monoclinic Hf5Te8 [C2/m, monoclinic], neutral interstitial B, 26-atom supercell, Hf-rich conditions by vdW-DF-cx (remark: doubtful: it includes the strain energy of another functional's geometry) → formation energy E_f 1.85 eV
Sr2CaPd3Sb4 [P-4m2] by HSE06 → electronic density of states near the Fermi level (within about 0.4 eV) 0.362 states/eV per atom
hexagonal CaSb [P63/mmc, hexagonal], (10-10) facet, 16.4 Å thin film by r2SCAN (remark: doubtful) → WF 2.96 eV
cubic Rh3Ni [Pm-3m, cubic], (111) facet, 8.6 Å thin film by r2SCAN (remark: doubtful: it includes the strain energy of another functional's geometry) → surface energy per unit area 2.04 J m⁻²
tetragonal ordered Cs0.5K0.5NaTe [P4mm, tetragonal], neutral Na vacancy, pure-element reservoirs, 24-atom supercell by WC (remark: doubtful: it includes the strain energy of another functional's geometry) → formation energy E_f 2.53 eV
Hf2ZrTiSe8 [P2/m], sheet, 1 layer by rVV10 → E_form -1.13 eV atom⁻¹
trigonal CrMoCN [P-3m1, trigonal] by PBEsol → K0 372 GPa
tetragonal Ag2Cu7 [I4/mmm, tetragonal] by vdW-DF3-opt1 (remark: doubtful: it includes the strain energy of another functional's geometry) → E_form 0.05 eV atom⁻¹
cubic Rb2NaRuF6 [Fm-3m, cubic] by BEEF-vdW → electronic density of states near the Fermi level (within about 0.2 eV) 0.805 states/eV per atom, spin polarization around the Fermi energy -100 %, highest spin magnetic moment among all atomic sites 0.823 μB
hexagonal Ca5Ir3O12 [P-62m, hexagonal], Se substitutional on O (4-fold site), 1/24 substitution by r2SCAN → energy of substitution 2.97 eV
monoclinic PbP2O6 [P21/c, monoclinic] by r2SCAN+rVV10 → computed maximum bandgap in the neighbourhood of the Fermi energy 4.971 eV, computed energy gap between occupied and unoccupied states 4.971 eV
tetragonal Pt4NiAg [P4/mmm, tetragonal], (101) facet, 10.7 Å thin film by HISS → computed energy band gap 0.00 eV